Simulation summary

We ran rev-vdW-DF2 on SiHI2 on the Co/Si-terminated (100) surface of CoSi and found that its shortest adsorbate-to-substrate I–Co bond distance is 2.63 Å, its shortest adsorbate-to-substrate I–Si bond distance is 3.13 Å, its shortest adsorbate-to-substrate Si–Co bond distance is 2.24 Å, its shortest adsorbate-surface Si-Si bond length is 2.70 Å, its shortest adsorbate-to-substrate H–Co bond distance is 1.59 Å and its maximum I-Si bond length within the adsorbate is 2.75 Å.
We ran rev-vdW-DF2 on the SiI3N(C(CH3)(NCH(CH3)2))(CH(CH3)2) adsorbate on the Co/Si-terminated CoSi2(110) slab (remark: a lower, chelated state may have been missed) and found that its shortest adsorbate-to-substrate I–Co bond distance is 2.64 Å, its longest intra-adsorbate C-C bond length is 1.53 Å, its maximum C-N bond length within the adsorbate is 1.51 Å, its intra-adsorbate N–Si bond length is 1.71 Å and its maximum Si-I bond length within the adsorbate is 2.57 Å.